Calculated properties

Sn5Te6 (tin telluride) (R-3m, No. 166), (0001) face, terminated by Te over Sn
functional: r²SCAN+rVV10
E_cleav: 21.3 meV Å⁻²
tensile surface stress τ averaged over in-plane directions: 0.2 N/m

calcium magnesium nitride (CaMg2N2) (P-3m1, No. 164), (10-12) face, terminated by N over Mg, from the bulk band edges
functional: HSE
ionization potential: 4.30 eV

HfSe2 (R-3m), (0001) surface, ending in Se over Hf, from the bulk band edges
functional: r²SCAN+rVV10
ionization potential: 5.86 eV

(0001) α-boron surface, terminated by B over B and B
functional: r²SCAN
surface energy per unit area: 3.65 J m-2